| crystal | symmetry | system | functional | remark | result |
|---|---|---|---|---|---|
| Ge1 S1 Sn1 Te1 | R3m, rhombohedral | strained +5.4% in shear between [11-20] and [0001] | DFT (r2SCAN) | - | strain energy per atom 6.641 meV/atom; shear stress 1.459 GPa |
| Ge13 Si1 Sn2 | P3m1, trigonal | strained +3.6% in shear between [0001] and [11-20] | DFT-PBEsol | - | strain energy per atom 3.467 meV/atom; shear stress 1.255 GPa |
| Br1 Cl5 Rb2 Ti1 | I4mm, tetragonal | +1.5% [110] uniaxial strain | DFT-PBEsol | - | strain energy per atom 0.253 meV/atom; applied uniaxial stress (σ > 0 for tension) 0.201 GPa |
| Ca6 O2 Si1 Sn1 | P4/mmm, tetragonal | biaxially strained by +2.4% in the (110) plane | SOGGA11 | - | strain energy per atom 6.512 meV/atom; direction-averaged in-plane stress σip (positive for tension) 2.073 GPa |
| Cr3Si-type Nb3Si | - | +1.6% [001] uniaxial strain | PET-OMat-S (machine-learned potential) | - | strain energy per atom 1.412 meV/atom; applied uniaxial stress (σ > 0 for tension) 1.868 GPa |
| zinc chloride | - | 2D sheet, under an in-plane biaxial strain of -0.75% | PET-OMAD-S (machine-learned potential) | - | strain energy per atom 0.739 meV/atom; mean in-plane 2D stress (positive = tensile) -0.451 N/m |
| Mn2 Nb1 Ni4 Ta1 | P4/mmm, tetragonal | -1% [001] uniaxial strain | MACE-MPA-0 (machine-learned potential) | - | strain energy per atom 0.581 meV/atom; applied uniaxial stress (σ > 0 for tension) -1.476 GPa |
| Sn4SSe3 | C2/m | -2.4% uniaxial strain along [001] | optB86b-vdW | - | strain energy per atom 2.721 meV/atom; applied uniaxial stress (σ > 0 for tension) -1.324 GPa |
| Ruddlesden-Popper strontium orthotitanate | I4/mmm, tetragonal | +3% [110] uniaxial strain | PET-OMat-S (machine-learned potential) | - | strain energy per atom 6.916 meV/atom; applied uniaxial stress (σ > 0 for tension) 5.215 GPa |
| stannite-type copper zinc germanium selenide | - | biaxially strained by -1% in the (100) plane | DFT-PBEsol | - | strain energy per atom 1.065 meV/atom; direction-averaged in-plane stress σip (positive for tension) -0.812 GPa |
| Ba2 H2 Se1 | I4/mmm, tetragonal | -1.6% [100] uniaxial strain | DFT-PBEsol | - | strain energy per atom 1.424 meV/atom; applied uniaxial stress (σ > 0 for tension) -1.157 GPa |
| Ga1 O3 Si1 | P-31m, trigonal | strained +2.25% in shear between [1-100] and [0001] | MACE-MPA-0 (machine-learned potential) | - | strain energy per atom 0.637 meV/atom; shear stress 0.763 GPa |
| PtPd2Au | P4/mmm | +3% biaxial strain in the (001) plane | HSE12s+SOC | doubtful | strain energy per atom 8.382 meV/atom |
| Ti3Al | P63/mmc | -0.5% biaxial strain in the (11-20) plane | MACE-MPA-0+D3(BJ) (machine-learned potential) | - | strain energy per atom 0.440 meV/atom; direction-averaged in-plane stress σip (positive for tension) -0.873 GPa |
| SC16 gallium arsenide | Pa-3, cubic | biaxially strained by +2.4% in the (001) plane | r²SCAN+D3(BJ)-ATM | - | strain energy per atom 10.94 meV/atom; direction-averaged in-plane stress σip (positive for tension) 3.417 GPa |
| Se4 Ta1 Te2 Ti2 | P3m1, trigonal | biaxially strained by +1% in the (0001) plane | r²SCAN+D3(BJ) | - | strain energy per atom 2.231 meV/atom; direction-averaged in-plane stress σip (positive for tension) 1.467 GPa |
| Pb2 S1 Se1 | P4/mmm, tetragonal | biaxially strained by +0.75% in the (001) plane | MACE-MPA-0 (machine-learned potential) | - | strain energy per atom 1.107 meV/atom; direction-averaged in-plane stress σip (positive for tension) 0.806 GPa |
| InGa3AlSb5 | Cm | +1.5% uniaxial strain along [1-100] | PET-MAD-S 1.6 (machine-learned potential) | - | strain energy per atom 1.351 meV/atom; applied uniaxial stress (σ > 0 for tension) 0.998 GPa |
| AgIn3As2Te2 | P-4m2 | +0.75% shear strain between [001] and [100] | DFT (LDA) | - | strain energy per atom 0.134 meV/atom; shear stress 0.191 GPa |
| F5 Fe1 Rb2 | P4/mmm, tetragonal | +1.5% [001] uniaxial strain | DFT-PBEsol | - | strain energy per atom 1.079 meV/atom; applied uniaxial stress (σ > 0 for tension) 1.248 GPa |
| magnesium cyanamide | R-3m, rhombohedral | biaxially strained by -1% in the (11-20) plane | MACE-MPA-0 (machine-learned potential) | - | strain energy per atom 1.917 meV/atom; direction-averaged in-plane stress σip (positive for tension) -2.667 GPa |
| Cu4 Ge4 Y3 | Immm, orthorhombic | +1.5% [001] uniaxial strain | PET-OMat-S (machine-learned potential) | - | strain energy per atom 2.139 meV/atom; applied uniaxial stress (σ > 0 for tension) 2.537 GPa |
| IrB | Cmcm | +3% biaxial strain in the (010) plane, other dimensions held | MACE-MPA-0 (machine-learned potential) | - | strain energy per atom 40.00 meV/atom; direction-averaged in-plane stress σip (positive for tension) 17.85 GPa |
| silver tetrachloroaurate | C2/m, monoclinic | +3% [001] uniaxial strain | PET-OMAD-S+D3(BJ) (machine-learned potential) | - | strain energy per atom 2.245 meV/atom; applied uniaxial stress (σ > 0 for tension) 0.980 GPa |